DFT results

At the DFT (r2SCAN) level, La$_4$YN$_5$ (I4) (temperature: 300 K) shows a heat-carrier mean free path (median) of 9.4 nm, a median phonon group velocity (heat-carrying modes) of 2.7 km s⁻¹ and a median relaxation time of heat-carrying phonons of 3.7 ps.
According to DFT (r2SCAN), MgZnS2 (P-4m2) has a u$_{rms}$ of Mg along c at 298 K of 0.108 Å, a u$_{rms}$,⊥c(Mg, 298 K) of 0.108 Å, a u$_{rms}$ of Zn along c at 298 K of 0.110 Å, a u$_{rms}$,⊥c(Zn, 298 K) of 0.109 Å, a u$_{rms}$ of S along c at 298 K of 0.098 Å and a u$_{rms}$,⊥c(S, 298 K) of 0.099 Å.